Simulation summary

beta-Si$_3$N$_4$, N on the Si site (NSi), charge 0, spin 1/2, about C1 symmetry, nucleus: N with 3 N at 1.41 to 1.44 Å, part of the defect and with the most spin by HSE06 -> isotropic ¹⁴N hfcc 117 MHz, ¹⁴N anisotropic hyperfine constant b (A∥ = a + 2b) 29.6 MHz, ¹⁴N quadrupole coupling constant e²qQ/h -5.48 MHz, quadrupole asymmetry parameter 0.06, site spin magnetisation (Voronoi-cell integration) 0.461 electrons, integrated s spin density inside the atomic PAW sphere 0.043 electrons